Simulation summary

DFT-r2SCAN run on amorphous In-Ga-Zn oxide (In:Ga:Zn = 3:2:1), O atom (bonded to 2 In and 2 Ga; 2.57 Å from the defect) at an O vacancy holding one H (charge +1; as H on metal; the missing O was bonded to 2 In and 1 Ga; nearest metals Ga at 1.8 Å, In at 2.2 Å, In at 2.3 Å, In at 3.6 Å and Ga at 3.7 Å) (remark: such values missed their lab check; a learned potential made the glass) finished: C_Q(¹⁷O) = 1.03 MHz, asymmetry ηQ of the quadrupole coupling tensor = 0.72
DFT-r2SCAN run on ZrN (zirconium(III) nitride) in No. 225, He bound to the N vacancy, He coordinated by 3 Zr and 3 N, vacancy formation energy included, He referenced to He gas and removed N to elemental N (remark: not checked against measurements) finished: heat of solution without zero-point correction = 6.61 eV, ZPE-corrected solution energy = 6.71 eV
ωB97M-V//ωB97X-D3(BJ) run on the gas-phase ion-pair formation e⁻ + Ni(OH)(iPr-amd) → Ni(iPr-amd)⁺ + OH⁻ + e⁻, iPr-amd: N,N'-diisopropylacetamidinato (remark: not checked against measurements) finished: thermodynamic threshold energy at 0 K = 8.45 eV
transition-state theory on RPBE with rev-vdW-DF2's prefactor run on single Sb atom adsorbed on the distorted bare (100) surface of cubic TaN (remark: the same calculation in r2SCAN+rVV10 missed its lab check on barriers; the saddle is unconfirmed; a soft, vacancy-free slab, unlike the real crystal) finished: single-path hopping rate in the most favourable direction at 25 °C = 2.9e+07 s⁻¹, single-path hopping rate in the most favourable direction at 100 °C = 2.5e+08 s⁻¹, single-path hopping rate in the most favourable direction at 250 °C = 2.9e+09 s⁻¹, single-path hopping rate in the most favourable direction at 400 °C = 1.1e+10 s⁻¹
r2SCAN-D4//ωB97X-D3(BJ) run on the gas-phase dissociative electron attachment e⁻ + ZrCl3(hfac) → ZrCl3⁻ + hfac, hfac: hexafluoroacetylacetonato (remark: not checked against measurements; a ground state's spin is unsure) finished: thermodynamic threshold energy at 0 K = 3.77 eV
r2SCAN with semicore states run on amorphous In-Zn-O with In:Zn = 1:1, O atom (bonded to 2 In and 2 Zn at 1.98 to 2.27 Å), defect-free, melt-quenched sample 6 (remark: such values missed their lab check; a learned potential made the glass) finished: C_Q(¹⁷O) = -1.92 MHz
DFT-HSE06 run on polar orthorhombic hafnium dioxide in No. 29, N atom occupying an O lattice site paired with a N atom occupying an O lattice site, lowest-energy configuration for each charge state (remark: the supercell may bias an open shell's anisotropy; not checked against measurements) finished: change in defect formation energy at -1.5% volumetric strain under hydrostatic deformation, charge state +1, Fermi level at the VBM = 113 meV, change in defect formation energy at +1.5% volumetric strain under hydrostatic deformation, charge state +1, Fermi level at the VBM = -117 meV, change in defect formation energy at -2% biaxial strain in the (001) plane for charge state +1, with the Fermi level at the VBM = 134 meV, change in defect formation energy at +2% biaxial strain in the (001) plane for charge state +1, with the Fermi level at the VBM = -136 meV, strain-induced shift in formation energy for charge state q = +1 with EF at the valence band maximum, uniaxial stress along [100], ε = -1% = -21 meV, strain-induced shift in formation energy for charge state q = +1 with EF at the valence band maximum, uniaxial stress along [100], ε = +1% = 17 meV
r2SCAN+rVV10 run on adsorbate-free GaN(10-10), reaction Si2H6(g) → SiH3* + SiH3* (dissociative adsorption; SiH3 goes to the Ga atom and SiH3 to the N atom) at two bonded surface atoms (bare Ga and bare N), cell cross-section 1.32 nm² parallel to the surface finished: ZPE contribution to the overall reaction energy, from the separated reactants to the product = 0.07 eV
DFT-HSE06 run on HfZrO4 (hafnium zirconate) in No. 7, N atom occupying an O lattice site paired with a Sc atom occupying a Hf lattice site, polar orthorhombic phase, Hf and Zr in alternate (001) planes, charge +1, spin 1/2, on the O site with 2 Hf and 1 Zr at a mean 2.11 Å, about C1 symmetry, nucleus: Zr with 6 O at 2.04 to 2.24 Å and 1 N at 2.21 Å, 2.21 Å from the atom with the most spin (remark: the isotropic part lacks core polarization) finished: b(⁹¹Zr) (axial hf coupling, A∥ = a + 2b) = 0.17 MHz
DFT-r2SCAN run on O interstitial near the amorphous HfO2/amorphous InGaZn4O7 interface, on the a-InGaZn4O7 side, 0.5 Å from interface 1, bonds: 2 O at charge +2, 2 Hf and 1 Zn at charge -2 (remark: one site in one model; includes a wider rearrangement of the stack; the defect moves or rebonds away from this site; the same calculation in HSE06 missed its lab check) finished: U_eff (q = -1) = -0.03 eV
DFT-r2SCAN run on InSb (space group F-43m) doped with 4.5×10²⁰ cm⁻³ Si occupying 3.12% of the Sb sublattice, periodically repeated neutral impurity, at the pure host's r2SCAN+rVV10 lattice constants, SOC not included (remark: not checked against measurements) finished: rigid-band Fermi energy measured downward from the valence band edge of the dopant-free host at matched hole density = 0.200 eV, N(EF) of the undoped host with rigid bands at the same hole concentration = 3.6e+21 per eV per cm³
PBEsol (partly with r2SCAN force constants) + T-matrix run on wurtzite aluminium nitride, Pt atom occupying an Al lattice site, relaxed off-site Pt configuration, -3 charge state (remark: not checked against measurements; the defect's scattering is probably a little low; a charged defect's resonance can depend on the cell's size) finished: ν_res, lowest resonant scattering frequency of phonons, sharp or broad, from phase shifts = 1.8 THz
DFT-r2SCAN run on Ni2Si in Pnma, Ca migration by the vacancy mechanism, on Ni's site, paired with a vacancy of Ni, axes b < a < c, rich limits set by the pure elements or spontaneous vacancies, ignoring other compounds (remark: this method missed its lab check; an upper bound; diffusion in real samples may be far faster) finished: Ea for diffusion, equilibrium cv, Ni-rich = 2.37 eV, Ea for diffusion, equilibrium cv, Si-rich = 1.58 eV
DFT-HSE06 run on θ-aluminium oxide in No. 12, Hf atom occupying an Al lattice site paired with a missing O atom, charge 0, spin 1/2, on the Al site with 6 O at a mean 1.93 Å and the O site with 3 Al at a mean 1.79 Å, about Cs symmetry, nucleus: O with 3 Al at 1.74 to 1.87 Å, 3.34 Å from the atom with the most spin, mean of 2 alike finished: l = 1 component of the spin population in the atom's PAW sphere = 0.018 electrons
DFT-HSE06 run on h-boron nitride, Be atom occupying a B lattice site paired with antisite N on the B sublattice, at the measured lattice, charge 0, spin 1/2, about Cs symmetry, nucleus: Be with 3 N at 1.53 to 1.59 Å, part of the defect, 2.55 Å from the atom with the most spin finished: isotropic hyperfine coupling constant for ⁹Be = 1.09 MHz, ⁹Be anisotropic hyperfine parameter b (A∥ = a + 2b) = -0.50 MHz, ⁹Be nuclear quadrupolar coupling constant CQ = 2.32 MHz, asymmetry of the EFG tensor = 0.42, local spin population from Voronoi analysis = 0.010 electrons, PAW-sphere s spin population of the atom = -0.001 electrons
DFT-PBEsol run on polar orthorhombic (Pca21) ZrO2 with Er on 6.25% of the cation sites and compensating vacancies on 1.56% of the O sites, (111) film at -2% biaxial strain, one quasi-random Zr30Er2O63 cell, uniform polarization reversal through the tetragonal structure (remark: the same calculation in r2SCAN+rVV10 missed its lab check; real films switch at far lower fields) finished: intrinsic coercive field from the maximum slope of the switching path, forward = 7.8 MV/cm, backward-switching intrinsic Ec, from the steepest gradient of the energy–polarization path = 6.0 MV/cm
DFT (LDA) run on cubic zinc-blende BeO with 16.7% of the cations substituted by Zn, unstressed, disorder represented by a single Be40Zn8O48 quasirandom cell (remark: not checked against measurements) finished: unit-cell edge length a = 3.884 Å
rev-vdW-DF2 run on the reaction Co(iPr-amd)2* → Co(CH3CH(CH3)NC(CH3)NC(CH3)CH3)(iPr-amd)* + H* on Co/Si-terminated CoSi(100) precovered with 3.8 I per nm², 1.56 nm² cell, iPr-amd: N,N'-diisopropylacetamidinate (remark: this method missed its lab check on clean surfaces' barriers; the program warned about an electronic state; the search may have missed a lower arrangement of the layer; any barrier to entering the layer is left out) finished: ETS − E(gas-phase reactant) = -1.18 eV
DD-RSH-CAM run on In4AsP3 in P-43m, interstitial K, an ordered alloy (remark: a lower state may be missing; this method missed its lab check) finished: maximum stable charge state = 1 e, minimum stable charge state = 0.00 e
DFT-r2SCAN run on an O vacancy with added 2 F near the interface of monoclinic HfO2(001) on amorphous SiO2, 5.9 Å into the monoclinic HfO2 from interface 1 (remark: one site in one model; one charge is only metastable; its depth differs with its charge; the same calculation in HSE06 missed its lab check) finished: Et − EV (0/-1, m-HfO2) = 4.75 eV, Et − EV (-1/-2, m-HfO2) = 4.79 eV
DFT-r2SCAN run on NbSi2 (niobium disilicide) in No. 180, Al in an interstitial position (remark: not checked against measurements; it pushes an atom of Si off its site) finished: heat of solution of Al from bulk aluminum = 3.31 eV
DD-PBE0 on HSE06 geometries run on baddeleyite (zirconium oxide), Nb atom occupying a Zr lattice site paired with a missing O atom, charge -2, spin 1/2, on the O site with 4 Zr at a mean 2.21 Å, about C1 symmetry, nucleus: Zr with 6 O at 2.02 to 2.35 Å, 3.13 Å from the atom with the most spin (remark: not checked against measurements; the sign means little, as η is near 1) finished: quadrupolar coupling constant of ⁹¹Zr = 21.4 MHz
r2SCAN-D4/SMD//B3LYP-D4 with no outer waters run on the aqueous conversion of [Sn(C2H3O2)(OH)4(H2O)]⁻ (octahedral, singlet, ligand bound by 1 carboxyl O) to [Sn(C2H3O2)(OH)4]⁻ (octahedral, singlet, ligand bound by 2 carboxyl O), balanced by liquid water; ligand, in any protonation state: acetate (remark: not checked against measurements) finished: standard-state Gibbs free energy change (25 °C) = -7.0 kJ/mol
DFT (LDA) run on Ca-substituted wurtzite ZnO (25% cation-site substitution), ε = 0% (biaxial), (0001) film, Zn36Ca12O48 SQS supercell, collective wurtzite-to-wurtzite inversion via the layered-hexagonal geometry (remark: not checked against measurements) finished: ferroelectric switching energy barrier = 170.9 meV per formula unit, E_reversed − E_initial (dopants fixed in place) = 5.3 meV per formula unit, c-axis spontaneous polarization, half the polarization change on switching = 73.4 μC/cm²
r2SCAN+rVV10 run on vacuum-separated ZrO2 (101) slab containing 6 cation planes and constructed from the tetragonal structure (space group P42/nmc), indexing cell: 3.6 × 3.6 × 5.2 Å, surfaces: bare, defects per 45 Å² cell: 1 Be_Zr and 1 V_O, dopant position: second cation layer (remark: this method missed its lab check; the doped film is only metastable; the doped film is only metastable with the dopants in the middle) finished: Be segregation energy relative to the film center, negative when favorable = -0.927 eV per Be
ωB97M-V/SMD//B3LYP-D4 run on aqueous cleavage of the Si-Ge bond of SiH-Ge at a corner of a ten-atom cage cut from silicon and capped with H, as on a (111) face, with Si elsewhere (a cluster model of SiGe) by HF2⁻, 3 extra explicit H2O, [etchant] = 1 M, associative pathway (remark: this method missed its lab check) finished: reactant complex (RC) electronic energy relative to infinitely separated reactants = -25.2 kJ/mol, electronic energy of TS1 (Si–F bond formation) relative to the isolated reactants = 0.3 kJ/mol, relative electronic energy of the first intermediate (adduct, separated reactants = 0) = -5.6 kJ/mol, electronic energy ΔE of intermediate 2 (after bond scission, with a new group bound to the centre) referenced to the free reactants = 17.7 kJ/mol, electronic energy of TS3 (H transfer) relative to the separated reactants = 29.7 kJ/mol, electronic energy of the exit-channel complex relative to the separated-reactant asymptote = -84.4 kJ/mol
LAK on r2SCAN geometries run on amorphous In-Ga-O with In:Ga = 2:1, O atom (bonded to 3 In and 1 Ga; 3.06 Å from the defect) at interstitial H (charge +1; as a hydroxyl; nearest metals Ga at 2.4 Å, In at 2.6 Å, Ga at 2.9 Å, In at 2.9 Å and In at 3.1 Å) (remark: such values missed their lab check; a learned potential made the glass) finished: C_Q(¹⁷O) = 3.00 MHz
r2SCAN+rVV10 run on freestanding HfO2 membrane with (001) faces and 6 cation layers, derived from the monoclinic P21/c polymorph, La,F co-doped 2×1 cell, 1 La on Hf and 1 F on O per 53 Å² cell, bare, dopants in the second cation layer (remark: not checked against measurements; includes a lasting rearrangement of the host) finished: average change in bond vectors upon doping, cation layer 1 counted from the surface near the dopants = 0.55 Å, average change in bond vectors upon doping, cation layer 2 counted from the surface near the dopants = 0.32 Å, average change in bond vectors upon doping, cation layer 3 counted from the surface near the dopants = 0.12 Å, average change in bond vectors upon doping, cation layer 4 counted from the surface near the dopants = 0.05 Å, average change in bond vectors upon doping, cation layer 5 counted from the surface near the dopants = 0.02 Å, average change in bond vectors upon doping, cation layer 6 counted from the surface near the dopants = 0.01 Å
LAK on r2SCAN geometries run on amorphous Ga-Zn-O with Ga:Zn = 1:5, Zn atom (bonded to 4 O; 3.67 Å from the defect) (the lower in coupling of 2 such) at an O vacancy (charge +2; the missing O was bonded to 2 Ga and 1 Zn; nearest metals Ga at 1.9 Å, Zn at 2.2 Å, Zn at 3.3 Å, Zn at 3.5 Å and Zn at 3.5 Å) (remark: such values missed their lab check; a learned potential made the glass; includes a lasting rearrangement of the glass) finished: ⁶⁷Zn NQCC (C_Q) = -20.4 MHz
RPBE//r2SCAN+rVV10 run on (110) face of alpha-PdCl2, reaction Pd(en)* + 2 Cl* → Pd vacancy + PdCl2(en)(g) (en = ethylenediamine) at a top Pd atom (originally bonded to 4 Cl), simulation cell with a 1.55 nm² cross-section parallel to the surface (remark: not checked against measurements) finished: desorption energy of the volatile etch product = 0.78 eV
RPBE on r2SCAN geometries run on Mo3Si in Pm-3n, interstitial Au (remark: not checked against measurements; it pushes an atom of Si off its site) finished: heat of solution of Au from bulk gold = 6.90 eV
DFT-r2SCAN run on InGaZnO4 (R3m) containing 1.4×10²¹ cm⁻³ of P_Zn defects (11.1% of Zn sites), Ga/Zn layer-ordered crystal, periodic neutral dopants on Cs sites, pristine r2SCAN cell, no SOC (remark: the same calculation in HSE06 missed its lab check; the host is distorted throughout the cell; another form is close in energy, and other methods may prefer it) finished: shift of the absorption onset to higher energy on filling the rigid bands of the undoped host with as many electrons = 1.350 eV, rigid-band conductivity effective mass of the pure host at the same free-electron density = 0.467 m0, ħω_p (unscreened, undoped host in the RBA, equal electron density) = 2.01 eV